Computed values

We ran HSE on a sheet of Nb3Br8 (space group R-3m) (2 layers) and found that its VBM depth below vacuum is 4.61 eV.
We ran LAK on a 2D form of Hg<sub>2</sub>SiO<sub>4</sub> (space group Fddd) (thickness of 2 layers) and found that its VBM depth below vacuum is 7.06 eV.
When the (110) surface of Ba2S3 (space group I41md) (4.2 Å film) is calculated with r²SCAN, the VBM depth below vacuum is 4.39 eV.
When chalcopyrite-type copper indium ditelluride(110) (4.3-Å-thick slab) is calculated with GGA-PBEsol, the VBM depth below vacuum is 4.63 eV.
We ran DFT-LDA on the (111) surface of vacancy-ordered double perovskite Rb2TeCl6 (space group Fm-3m) (18.3 Å film) and found that its VBM depth below vacuum is 6.34 eV.
We ran r2SCAN+D3(BJ) on a 2D form of Hf<sub>2</sub>TiS<sub>6</sub> (space group C2/m) (thickness of 2 layers) and found that its VBM depth below vacuum is 6.49 eV.
We ran PBE+U on the (110) surface of tetragonal zircon BiVO4 (space group I41/amd) (5.2 Å film) and found that its VBM depth below vacuum is 7.55 eV.
When BaSrNF(11-20) (space group R3m) (7.7-Å-thick slab) is calculated with HSE06@PBE, the VBM depth below vacuum is 2.83 eV.
When the (11-20) surface of Ga5PAs4 (space group R3m) (4.0 Å film) is calculated with r2SCAN+D3(BJ)-ATM, the VBM depth below vacuum is 5.55 eV.
We ran rVV10 on the (100) surface of lithium calcium orthosilicate (Li<sub>2</sub>CaSiO<sub>4</sub>) (space group I-42m) (12.6-Å-thick slab) (remark: doubtful: the cell may not be fully relaxed) and found that its VBM depth below vacuum is 6.96 eV.
When the (001) surface of YNbO4 (space group P21) (5.3 Å film) is calculated with GGA-PBE, the VBM depth below vacuum is 3.56 eV.
When a neutral Se vacancy (next to 2 Bi and 1 Sb) in a sheet of BiSbSe<sub>3</sub> (20 atoms per supercell) is calculated with DFT-LDA, the VBM depth below vacuum is 5.30 eV.
When wurtzite aluminium antimonide(10-10) (7.5-Å-thick slab) is calculated with SCAN, the VBM depth below vacuum is 5.09 eV. As measured, AlSb (phase not stated) has an ionisation energy of 5.22 eV (photothreshold).
When CuPt-ordered InGaP<sub>2</sub>(11-20) (space group R3m) (4.1-Å-thick slab) is calculated with GGA-PBEsol, the VBM depth below vacuum is 5.51 eV.
We ran WC on MgCd<sub>4</sub>S<sub>4</sub>Te(100) (space group I-4m2) (8.6-Å-thick slab) and found that its VBM depth below vacuum is 5.21 eV.
When a (0001) slab of aluminum(III) oxide (Al<sub>2</sub>O<sub>3</sub>) (thickness ~9 Å, In replacing the outermost Al atoms) is calculated with HSE06@PBE, the VBM depth below vacuum is 5.79 eV.
When a 2D form of MoTe<sub>4</sub>Br (space group P-1) (1L) is calculated with HSE06@PBE, the VBM depth below vacuum is 5.34 eV.
We ran rev-vdW-DF2 on a 2D form of Sn<sub>2</sub>SSe (space group Amm2) (thickness of 2 layers) (remark: doubtful) and found that its VBM depth below vacuum is 4.34 eV.
When MgZnO<sub>2</sub>(110) (space group P4/mmm) (8.6-Å-thick slab) is calculated with vdW-DF-C09, the VBM depth below vacuum is 4.59 eV.
When BaCa<sub>2</sub>F<sub>6</sub>(10-10) (space group P-3m1) (14.0-Å-thick slab) is calculated with HSE06@PBE, the VBM depth below vacuum is 8.52 eV.
When cubic aluminium nitride(110) (space group F-43m) (7.7-Å-thick slab) is calculated with HSE, the VBM depth below vacuum is 6.34 eV. When AlN (P63mc) is measured, the ionisation energy is 9.5 eV (air-exposed epitaxial film, unchanged after sputter and anneal, synchrotron ARUPS).
We ran PBE+D3(BJ) on CdZnSSe(11-20) (space group R3m) (8.0-Å-thick slab) and found that its VBM depth below vacuum is 5.84 eV.
When SnGeO<sub>4</sub>(100) (space group Cmmm) (9.7-Å-thick slab) is calculated with GGA-PBEsol, the VBM depth below vacuum is 7.77 eV.
When a sheet of 1T-PtS2 (space group P-3m1) (2 layers) is calculated with DFT-LDA, the VBM depth below vacuum is 5.83 eV.